Calculated properties

- β-Ga2O3 (C2/m) with Si on 4.17% of the Ga sites (1.6×10²¹ cm⁻³), periodic array of neutral dopants, site beside 4 O, at the undoped r2SCAN lattice, site symmetry m, no spin-orbit coupling: HSE06 on r2SCAN geometries (remark: not checked against measurements) energy shift of the top of the valence band on doping, with the cores of the host atoms lined up -0.047 eV, retained spectral weight at the valence band maximum (VBM) 94 %, proportion of the VBM wavefunction residing on Si 0.1 %, EC(doped) − EC(undoped) with the host cores aligned -0.214 eV, unfolded spectral weight of the conduction band minimum 99 %, projection of the CBM state onto Si 1.1 %
- heavily arsenic-doped 4H-SiC (P6_3mc) with 1.56% carbon-site substitution (7.6×10²⁰ cm⁻³), periodic array of neutral dopants, site beside 4 Si (hexagonal), at the undoped r2SCAN lattice, site symmetry 3m, no spin-orbit coupling: LAK on r2SCAN geometries (remark: not checked against measurements; another form is close in energy, and other methods may prefer it) energy shift of the top of the valence band on doping, with the cores of the host atoms lined up 0.037 eV, retained spectral weight at the valence band maximum (VBM) 93 %, proportion of the VBM wavefunction residing on As 4.6 %, EC(doped) − EC(undoped) with the host cores aligned -0.099 eV, unfolded spectral weight of the conduction band minimum 91 %, projection of the CBM state onto As 1.5 %
- Zn-substituted InAs (F-43m, 3.12% Zn occupancy on the In site, 5.6×10²⁰ cm⁻³), periodic array of neutral dopants, at the undoped r2SCAN+rVV10 lattice, no spin-orbit coupling: TASK on r2SCAN geometries (remark: not checked against measurements) energy shift of the top of the valence band on doping, with the cores of the host atoms lined up 0.056 eV, retained spectral weight at the valence band maximum (VBM) 99 %, proportion of the VBM wavefunction residing on Zn 1.3 %, EC(doped) − EC(undoped) with the host cores aligned 0.059 eV, unfolded spectral weight of the conduction band minimum 100 %, projection of the CBM state onto Zn 1.3 %
- β-Ga2O3:F (C2/m, [F] = 9.5×10²⁰ cm⁻³, on 1.67% of O sites), periodic array of neutral dopants, site beside 3 Ga (1 of them tetrahedral), at the undoped r2SCAN lattice, site symmetry m, no spin-orbit coupling: TASK on r2SCAN geometries (remark: not checked against measurements; another form is close in energy, and other methods may prefer it) energy shift of the top of the valence band on doping, with the cores of the host atoms lined up -0.026 eV, retained spectral weight at the valence band maximum (VBM) 95 %, proportion of the VBM wavefunction residing on F 0.1 %, EC(doped) − EC(undoped) with the host cores aligned -0.103 eV, unfolded spectral weight of the conduction band minimum 99 %, projection of the CBM state onto F 0.5 %
- In-doped Si (Fd-3m, 2.3×10²⁰ cm⁻³, 0.463 at.% substitutional In), periodic array of neutral dopants, at the undoped r2SCAN lattice, no spin-orbit coupling: TASK on r2SCAN geometries (remark: not checked against measurements) energy shift of the top of the valence band on doping, with the cores of the host atoms lined up 0.089 eV, retained spectral weight at the valence band maximum (VBM) 87 %, proportion of the VBM wavefunction residing on In 4.5 %, EC(doped) − EC(undoped) with the host cores aligned 0.016 eV, unfolded spectral weight of the conduction band minimum 99 %, projection of the CBM state onto In 0.4 %
- lutetium-doped R3m InGaZnO4 with a dopant concentration of 3.1×10²¹ cm⁻³ (25% of the gallium sites), crystal with Ga and Zn in separate layers, periodic array of neutral dopants, at the undoped r2SCAN lattice, no spin-orbit coupling: TASK on r2SCAN geometries (remark: not checked against measurements) energy shift of the top of the valence band on doping, with the cores of the host atoms lined up 0.007 eV, retained spectral weight at the valence band maximum (VBM) 96 %, proportion of the VBM wavefunction residing on Lu 0.6 %, EC(doped) − EC(undoped) with the host cores aligned 0.197 eV, unfolded spectral weight of the conduction band minimum 94 %, projection of the CBM state onto Lu 2.5 %
- heavily bismuth-doped SiGe (F-43m, 1.5×10²¹ dopant atoms/cm³ on 6.25% of the germanium sites), ordered alloy, periodic array of neutral dopants, at the undoped r2SCAN lattice, no spin-orbit coupling: r²SCAN (remark: not checked against measurements) energy shift of the top of the valence band on doping, with the cores of the host atoms lined up -0.051 eV, retained spectral weight at the valence band maximum (VBM) 98 %, proportion of the VBM wavefunction residing on Bi 5.1 %, EC(doped) − EC(undoped) with the host cores aligned -0.150 eV, unfolded spectral weight of the conduction band minimum 87 %, projection of the CBM state onto Bi 9.1 %
- In2O3 (Ia-3) with Sn on 6.25% of the In sites (1.9×10²¹ cm⁻³), periodic array of neutral dopants, site beside 6 O, at the undoped r2SCAN lattice, site symmetry -3, no spin-orbit coupling: TASK on r2SCAN geometries (remark: not checked against measurements; another form is close in energy, and other methods may prefer it) energy shift of the top of the valence band on doping, with the cores of the host atoms lined up -0.085 eV, retained spectral weight at the valence band maximum (VBM) 96 %, proportion of the VBM wavefunction residing on Sn 0.4 %, EC(doped) − EC(undoped) with the host cores aligned -0.235 eV, unfolded spectral weight of the conduction band minimum 98 %, projection of the CBM state onto Sn 5.0 %
- In2O3 (Ia-3) with Nb on 6.25% of the In sites (1.9×10²¹ cm⁻³), periodic array of neutral dopants, site beside 6 O, at the undoped r2SCAN lattice, site symmetry 2, no spin-orbit coupling: r²SCAN (remark: not checked against measurements; another form is close in energy, and other methods may prefer it) energy shift of the top of the valence band on doping, with the cores of the host atoms lined up -0.141 eV, retained spectral weight at the valence band maximum (VBM) 86 %, proportion of the VBM wavefunction residing on Nb 0.2 %, Ev(minority spin) − Ev(majority spin) 0.014 eV, EC(doped) − EC(undoped) with the host cores aligned 0.075 eV, unfolded spectral weight of the conduction band minimum 95 %
- SnO2 (P42/mnm) with a substitutional zirconium concentration of 1.1×10²¹ cm⁻³ (4.17% of the tin positions), periodic array of neutral dopants, at the undoped r2SCAN lattice, no spin-orbit coupling: TASK on r2SCAN geometries (remark: not checked against measurements) energy shift of the top of the valence band on doping, with the cores of the host atoms lined up -0.005 eV, retained spectral weight at the valence band maximum (VBM) 100 %, proportion of the VBM wavefunction residing on Zr 0.0 %, EC(doped) − EC(undoped) with the host cores aligned 0.185 eV, unfolded spectral weight of the conduction band minimum 94 %, projection of the CBM state onto Zr 0.5 %
- InGaZnO4 (R3m) with Sb on 6.25% of the Zn sites (7.7×10²⁰ cm⁻³), crystal with Ga and Zn in separate layers, periodic array of neutral dopants, at the undoped r2SCAN lattice, site symmetry m, no spin-orbit coupling: TASK on r2SCAN geometries (remark: not checked against measurements) energy shift of the top of the valence band on doping, with the cores of the host atoms lined up -0.068 eV, retained spectral weight at the valence band maximum (VBM) 86 %, proportion of the VBM wavefunction residing on Sb 0.1 %, EC(doped) − EC(undoped) with the host cores aligned 0.207 eV, unfolded spectral weight of the conduction band minimum 79 %, projection of the CBM state onto Sb 6.1 %
- Ga-substituted SiGe (F-43m, 3.7% Ga occupancy on the Ge site, 8.7×10²⁰ cm⁻³), ordered alloy, periodic array of neutral dopants, at the undoped r2SCAN lattice, no spin-orbit coupling: TASK on r2SCAN geometries (remark: not checked against measurements) energy shift of the top of the valence band on doping, with the cores of the host atoms lined up 0.144 eV, retained spectral weight at the valence band maximum (VBM) 95 %, proportion of the VBM wavefunction residing on Ga 4.9 %, EC(doped) − EC(undoped) with the host cores aligned 0.070 eV, unfolded spectral weight of the conduction band minimum 99 %, projection of the CBM state onto Ga 1.2 %
- Sn-substituted GaAs (F-43m, 3.7% Sn occupancy on the Ga site, 8.1×10²⁰ cm⁻³), periodic array of neutral dopants, at the undoped r2SCAN lattice, no spin-orbit coupling: LAK on r2SCAN geometries (remark: not checked against measurements) energy shift of the top of the valence band on doping, with the cores of the host atoms lined up -0.043 eV, retained spectral weight at the valence band maximum (VBM) 100 %, proportion of the VBM wavefunction residing on Sn 1.1 %, EC(doped) − EC(undoped) with the host cores aligned -0.101 eV, unfolded spectral weight of the conduction band minimum 88 %, projection of the CBM state onto Sn 7.5 %
- Zn-site-doped InGaZnO4 (R3m, Zr/(Zr + Zn) = 6.25 at.%, N_Zr = 7.7×10²⁰ cm⁻³), crystal with Ga and Zn in separate layers, periodic array of neutral dopants, at the undoped r2SCAN lattice, no spin-orbit coupling: TASK on r2SCAN geometries (remark: not checked against measurements) energy shift of the top of the valence band on doping, with the cores of the host atoms lined up -0.086 eV, retained spectral weight at the valence band maximum (VBM) 80 %, proportion of the VBM wavefunction residing on Zr 0.1 %, EC(doped) − EC(undoped) with the host cores aligned -0.082 eV, unfolded spectral weight of the conduction band minimum 99 %, projection of the CBM state onto Zr 0.4 %
- O-substituted GaAs (F-43m, 3.12% O occupancy on the As site, 6.9×10²⁰ cm⁻³), periodic array of neutral dopants, at the undoped r2SCAN lattice, no spin-orbit coupling: LAK on r2SCAN geometries (remark: not checked against measurements; its carriers are neither clearly free nor bound) energy shift of the top of the valence band on doping, with the cores of the host atoms lined up -0.073 eV, retained spectral weight at the valence band maximum (VBM) 92 %, proportion of the VBM wavefunction residing on O 1.1 %
- Lu-doped In2O3 (Ia-3, 9.5×10²⁰ cm⁻³, 3.12% of In sites substituted), periodic array of neutral dopants, site beside 6 O, at the undoped r2SCAN lattice, site symmetry 2, no spin-orbit coupling: TASK on r2SCAN geometries (remark: not checked against measurements; another form is close in energy, and other methods may prefer it) energy shift of the top of the valence band on doping, with the cores of the host atoms lined up -0.012 eV, retained spectral weight at the valence band maximum (VBM) 97 %, proportion of the VBM wavefunction residing on Lu 0.1 %, EC(doped) − EC(undoped) with the host cores aligned 0.084 eV, unfolded spectral weight of the conduction band minimum 98 %, projection of the CBM state onto Lu 0.8 %
- SnO2 (P42/mnm) with a substitutional bromine concentration of 1.7×10²¹ cm⁻³ (3.12% of the oxygen positions), periodic array of neutral dopants, at the undoped r2SCAN lattice, site symmetry m, no spin-orbit coupling: HSE06 on r2SCAN geometries (remark: not checked against measurements; another form is close in energy, and other methods may prefer it) energy shift of the top of the valence band on doping, with the cores of the host atoms lined up 0.017 eV, retained spectral weight at the valence band maximum (VBM) 75 %, proportion of the VBM wavefunction residing on Br 11 %, EC(doped) − EC(undoped) with the host cores aligned -0.166 eV, unfolded spectral weight of the conduction band minimum 97 %, projection of the CBM state onto Br 1.9 %
- monoclinic β-Ga2O3 (C2/m) with 4.17% of the Ga atoms replaced by Al (1.6×10²¹ cm⁻³), periodic array of neutral dopants, site beside 6 O, at the undoped r2SCAN lattice, site symmetry m, no spin-orbit coupling: TASK on r2SCAN geometries (remark: not checked against measurements; another form is close in energy, and other methods may prefer it) energy shift of the top of the valence band on doping, with the cores of the host atoms lined up 0.020 eV, retained spectral weight at the valence band maximum (VBM) 99 %, proportion of the VBM wavefunction residing on Al 0.0 %, EC(doped) − EC(undoped) with the host cores aligned 0.051 eV, unfolded spectral weight of the conduction band minimum 100 %, projection of the CBM state onto Al 0.7 %
- monoclinic β-Ga2O3 (C2/m) with 8.33% of the Ga atoms replaced by Ge (3.2×10²¹ cm⁻³), periodic array of neutral dopants, site beside 4 O, at the undoped r2SCAN lattice, site symmetry m, no spin-orbit coupling: r²SCAN (remark: not checked against measurements; another form is close in energy, and other methods may prefer it) energy shift of the top of the valence band on doping, with the cores of the host atoms lined up -0.097 eV, retained spectral weight at the valence band maximum (VBM) 95 %, proportion of the VBM wavefunction residing on Ge 0.2 %, EC(doped) − EC(undoped) with the host cores aligned -0.388 eV, unfolded spectral weight of the conduction band minimum 94 %, projection of the CBM state onto Ge 11 %
- WS2 (2H polytype, P63/mmc) containing 5.7×10²⁰ P atoms per cm³ on 1.56% of its S lattice sites, bulk layered crystal, periodic array of neutral dopants, at the undoped r2SCAN+rVV10 lattice, no spin-orbit coupling: TASK on r2SCAN+rVV10 geometries (remark: not checked against measurements) energy shift of the top of the valence band on doping, with the cores of the host atoms lined up 0.082 eV, retained spectral weight at the valence band maximum (VBM) 96 %, proportion of the VBM wavefunction residing on P 2.5 %, EC(doped) − EC(undoped) with the host cores aligned 0.018 eV, unfolded spectral weight of the conduction band minimum 98 %, projection of the CBM state onto P 0.1 %
- In-site-doped InGaZnO4 (R3m, Si/(Si + In) = 4 at.%, N_Si = 4.9×10²⁰ cm⁻³), crystal with Ga and Zn in separate layers, periodic array of neutral dopants, at the undoped r2SCAN lattice, no spin-orbit coupling: LAK on r2SCAN geometries (remark: not checked against measurements) energy shift of the top of the valence band on doping, with the cores of the host atoms lined up 0.002 eV, retained spectral weight at the valence band maximum (VBM) 99 %, proportion of the VBM wavefunction residing on Si 0.0 %, EC(doped) − EC(undoped) with the host cores aligned -0.046 eV, unfolded spectral weight of the conduction band minimum 99 %, projection of the CBM state onto Si 0.6 %
- GaAs (F-43m) with Si on 3.12% of the As sites (6.9×10²⁰ cm⁻³), periodic array of neutral dopants, at the undoped r2SCAN lattice, no spin-orbit coupling: r²SCAN (remark: not checked against measurements) energy shift of the top of the valence band on doping, with the cores of the host atoms lined up 0.098 eV, retained spectral weight at the valence band maximum (VBM) 97 %, proportion of the VBM wavefunction residing on Si 3.5 %, EC(doped) − EC(undoped) with the host cores aligned 0.087 eV, unfolded spectral weight of the conduction band minimum 94 %, projection of the CBM state onto Si 0.6 %
- 3C-SiC (F-43m) at a substitutional Al doping level of 7.6×10²⁰/cm³ (1.56% of Si sites), periodic array of neutral dopants, at the undoped r2SCAN lattice, no spin-orbit coupling: TASK on r2SCAN geometries (remark: not checked against measurements) energy shift of the top of the valence band on doping, with the cores of the host atoms lined up 0.069 eV, retained spectral weight at the valence band maximum (VBM) 91 %, proportion of the VBM wavefunction residing on Al 1.6 %, EC(doped) − EC(undoped) with the host cores aligned 0.041 eV, unfolded spectral weight of the conduction band minimum 100 %, projection of the CBM state onto Al 0.7 %
- WSe2 (2H polytype, P63/mmc) containing 6.7×10²⁰ As atoms per cm³ on 2.08% of its Se lattice sites, bulk layered crystal, periodic array of neutral dopants, at the undoped r2SCAN+rVV10 lattice, no spin-orbit coupling: TASK on r2SCAN+rVV10 geometries (remark: not checked against measurements) energy shift of the top of the valence band on doping, with the cores of the host atoms lined up 0.089 eV, retained spectral weight at the valence band maximum (VBM) 95 %, proportion of the VBM wavefunction residing on As 2.8 %, EC(doped) − EC(undoped) with the host cores aligned 0.027 eV, unfolded spectral weight of the conduction band minimum 98 %, projection of the CBM state onto As 0.1 %
- Si3Ge (P-4m2) containing 1.5×10²¹ Al atoms/cm³ in place of 12.5% of the Ge atoms, ordered alloy, periodic array of neutral dopants, at the undoped r2SCAN lattice, no spin-orbit coupling: r²SCAN (remark: not checked against measurements) energy shift of the top of the valence band on doping, with the cores of the host atoms lined up 0.175 eV, retained spectral weight at the valence band maximum (VBM) 94 %, proportion of the VBM wavefunction residing on Al 4.3 %, EC(doped) − EC(undoped) with the host cores aligned 0.128 eV, unfolded spectral weight of the conduction band minimum 90 %, projection of the CBM state onto Al 2.2 %
- aluminum-doped R3m InGaZnO4 with a dopant concentration of 1.4×10²¹ cm⁻³ (11.1% of the gallium sites), crystal with Ga and Zn in separate layers, periodic array of neutral dopants, at the undoped r2SCAN lattice, no spin-orbit coupling: LAK on r2SCAN geometries (remark: not checked against measurements) energy shift of the top of the valence band on doping, with the cores of the host atoms lined up -0.002 eV, retained spectral weight at the valence band maximum (VBM) 99 %, proportion of the VBM wavefunction residing on Al 0.1 %, EC(doped) − EC(undoped) with the host cores aligned 0.048 eV, unfolded spectral weight of the conduction band minimum 100 %, projection of the CBM state onto Al 1.0 %
- Sb-substituted SiGe (F-43m, 3.12% Sb occupancy on the Ge site, 7.3×10²⁰ cm⁻³), ordered alloy, periodic array of neutral dopants, at the undoped r2SCAN lattice, no spin-orbit coupling: r²SCAN (remark: not checked against measurements) energy shift of the top of the valence band on doping, with the cores of the host atoms lined up -0.044 eV, retained spectral weight at the valence band maximum (VBM) 100 %, proportion of the VBM wavefunction residing on Sb 2.4 %, EC(doped) − EC(undoped) with the host cores aligned -0.057 eV, unfolded spectral weight of the conduction band minimum 99 %, projection of the CBM state onto Sb 4.5 %
- In-site-doped InGaZnO4 (R3m, Al/(Al + In) = 6.25 at.%, N_Al = 7.7×10²⁰ cm⁻³), crystal with Ga and Zn in separate layers, periodic array of neutral dopants, at the undoped r2SCAN lattice, no spin-orbit coupling: r²SCAN (remark: not checked against measurements) energy shift of the top of the valence band on doping, with the cores of the host atoms lined up 0.005 eV, retained spectral weight at the valence band maximum (VBM) 98 %, proportion of the VBM wavefunction residing on Al 0.0 %, EC(doped) − EC(undoped) with the host cores aligned 0.010 eV, unfolded spectral weight of the conduction band minimum 100 %, projection of the CBM state onto Al 0.6 %
- Al-doped In2O3 (Ia-3, 9.5×10²⁰ cm⁻³, 3.12% of In sites substituted), periodic array of neutral dopants, site beside 6 O, at the undoped r2SCAN lattice, site symmetry -3, no spin-orbit coupling: LAK on r2SCAN geometries (remark: not checked against measurements; another form is close in energy, and other methods may prefer it) energy shift of the top of the valence band on doping, with the cores of the host atoms lined up 0.026 eV, retained spectral weight at the valence band maximum (VBM) 93 %, proportion of the VBM wavefunction residing on Al 0.1 %, EC(doped) − EC(undoped) with the host cores aligned 0.015 eV, unfolded spectral weight of the conduction band minimum 100 %, projection of the CBM state onto Al 0.8 %
- SnO2 (P42/mnm) with P on 4.17% of the Sn sites (1.1×10²¹ cm⁻³), periodic array of neutral dopants, at the undoped r2SCAN lattice, no spin-orbit coupling: HSE06 on r2SCAN geometries (remark: not checked against measurements) energy shift of the top of the valence band on doping, with the cores of the host atoms lined up 0.108 eV, retained spectral weight at the valence band maximum (VBM) 86 %, proportion of the VBM wavefunction residing on P 0.0 %, EC(doped) − EC(undoped) with the host cores aligned -0.326 eV, unfolded spectral weight of the conduction band minimum 96 %, projection of the CBM state onto P 2.6 %
- hexagonal ZnO (P63mc) in which Mg substitutes for 1.39% of the Zn (dopant concentration 5.9×10²⁰ cm⁻³), periodic array of neutral dopants, at the undoped r2SCAN lattice, no spin-orbit coupling: LAK on r2SCAN geometries (remark: not checked against measurements) energy shift of the top of the valence band on doping, with the cores of the host atoms lined up -0.014 eV, retained spectral weight at the valence band maximum (VBM) 99 %, proportion of the VBM wavefunction residing on Mg 0.0 %, EC(doped) − EC(undoped) with the host cores aligned 0.018 eV, unfolded spectral weight of the conduction band minimum 100 %, projection of the CBM state onto Mg 0.3 %
- B-substituted SiGe (F-43m, 3.12% B occupancy on the Si site, 7.3×10²⁰ cm⁻³), ordered alloy, periodic array of neutral dopants, at the undoped r2SCAN lattice, no spin-orbit coupling: LAK on r2SCAN geometries (remark: not checked against measurements) energy shift of the top of the valence band on doping, with the cores of the host atoms lined up 0.078 eV, retained spectral weight at the valence band maximum (VBM) 99 %, proportion of the VBM wavefunction residing on B 1.8 %, EC(doped) − EC(undoped) with the host cores aligned 0.064 eV, unfolded spectral weight of the conduction band minimum 100 %, projection of the CBM state onto B 0.7 %